At the PBEsol on HSE06 geometries level, a pair made of a Hf atom occupying an Al lattice site and a Zr atom occupying an Al lattice site in sapphire (aluminium oxide) (charge -1, spin 1/2, about C1 symmetry, nucleus: Al with 6 O at 1.74 to 2.06 Å, 3.33 Å from the atom with the most spin, mean of 2 alike) (remark: the isotropic part lacks core polarization) shows an isotropic hyperfine parameter a for ²⁷Al of 21.1 MHz and a ²⁷Al anisotropic hyperfine constant b (A∥ = a + 2b) of 1.10 MHz.
At the PBEsol on HSE06 geometries level, Y on Al's site next to Zr on Al's site in wurtzite AlN in P63mc (charge -1, spin 1, about Cs symmetry, nucleus: Al with 4 N at 1.86 to 1.89 Å, 2.91 Å from the atom with the most spin, mean of 2 alike) (remark: sensitive to the k-mesh; the isotropic part lacks core polarization) shows an isotropic hyperfine parameter a for ²⁷Al of 5.31 MHz and a ²⁷Al anisotropic hyperfine constant b (A∥ = a + 2b) of 0.96 MHz.